Calculated properties

According to LDA, a neutral Si vacancy (site 3 of 7) in Si7Ge4Sn3 (Cm) (42-atom cell, from the pure elements) (remark: doubtful: it includes the strain energy of another functional's geometry) has a formation enthalpy of 1.64 eV.

At the PBEsol level, cubic vanadium telluride V3Te (#223) shows a mean atomic volume of 14.3 A^3/atom.

According to HSE06, W_Mo in trigonal molybdenum phosphide (#156) (sublattice concentration 1/18) has an average DOS within approximately ±0.4 eV of the Fermi level of 0.319 states/eV per atom.

According to LDA, P_O (site 2 of 2) in cubic barium iridium oxide Ba2Ir3O9 (#197) (sublattice concentration 1/18) has an average DOS within approximately ±0.4 eV of the Fermi level of 0.499 states/eV per atom.

At the LDA level, tetragonal In6AsSb5 (#99) (remark: doubtful) shows an average DOS within approximately ±0.4 eV of the Fermi level of 0.340 states/eV per atom.

At the PBEsol level, monoclinic V2Pd5 intermetallic (#15) (remark: without LO-TO splitting) shows an ω_max(Γ) of 239 cm^-1.

At the PET-MAD-S 1.6+D3(BJ) (machine-learned potential) level, triclinic GaAl3P4S12Se4 (#1) shows a G_VRH of 18.16 GPa, a Young's modulus (Voigt–Reuss–Hill average) of 44.80 GPa, a Γ-point frequency of the computational cell's topmost phonon branch of 551.3 cm^-1, an energy of mixing ΔE_mix (reference states: AlPS3Se and GaPS3Se, both in space group P1) of 0.004 meV/atom, a Poisson's ratio ν_H in the Hill approximation of 0.234 and a polycrystalline longitudinal sound velocity of 4.228 km s⁻¹.

According to MS-B86bl, F_i (q = 0) in tetragonal rubidium tellurate (#139) (35-atom simulation cell) has a total spin moment per cell of 1 Bohr magnetons and a largest atomic spin magnetic moment of 0.138 Bohr magnetons.

At the r²SCAN level, monoclinic indium tin selenide In5SnSe6 (#8) (dopants far apart) (remark: doubtful) shows a pair association energy (negative favors association) of 0.767 eV.

According to r²SCAN+rVV10, Re substituting for W in WO3 (Pm-3m) (1 in 8) has a theoretical widest DOS gap near the Fermi level E_F of 0.436 eV and a theoretical energy of the lowest unoccupied state relative to the highest occupied state of 0.000 eV. Experiment gives undoped WO3 (monoclinic) a band gap of 2.6 eV (approximate value).

According to r²SCAN, Cl_Se (next to 6 Pb) in monoclinic SnPb4S3Se2 (#8) (sublattice concentration 1/6) has a substitution energy E_sub of -0.17 eV.

According to r²SCAN, a (10-10)-oriented surface of hexagonal zirconium monoxide (16.7 Å thick film) has a theoretical band gap of 0.00 eV.

At the r²SCAN+SOC level, a (10-10)-oriented surface of trigonal barium magnesium fluoride Ba2MgF6 (#164) (14.9 Å thick film) (remark: doubtful: it includes the strain energy of another functional's geometry) shows a γ_surf of 0.71 J m-2.

At the evGW0@r²SCAN level, InNbO4 (P2/c) shows a theoretical band gap of 5.03 eV.

According to SevenNet-l3i5 (machine-learned potential), I_Br (q = 0) in tetragonal PdRb2I2Br4 (#139) (36-atom cell, μ_i = μ_i(pure element)) has a formation enthalpy of 0.33 eV.

At the HSE06+D3(BJ) level, tetragonal magnesium tin oxide MgSn7O8 (#107) shows a theoretical energy of the lowest unoccupied state relative to the highest occupied state of 0.045 eV.